Within optB88-vdW, TiNi2AuZn2 (P4mm, tetragonal) (remark: doubtful: it includes the strain energy of another functional's geometry) is found to have a formation energy per atom of -0.3 eV per atom.

ordered InTe0.5Se0.5 (P4/mmm, tetragonal) was studied in SevenNet-0 (machine-learned potential), where its elastic constant C44 equals 7.48 GPa, its Poisson's ratio νH in the Hill approximation equals 0.371, its vL (polycrystal) equals 3.067 km/s, its transverse elastic wave velocity in the polycrystal equals 1.387 km/s and its θD from the mean sound velocity equals 151.9 K.

Within PBE+rVV10L, the (10-10) facet of ScInGa2O6 (P-3m1, trigonal) (5.7 Å thick film) is found to have a conduction band minimum below the vacuum level of 4.6 eV.

Within PBE, neutral H_i in MgPb2SSe2 (P-3m1, trigonal) (pure-element reservoirs, 24-atom supercell) (remark: doubtful) is found to have a formation energy E_f of 1.6 eV.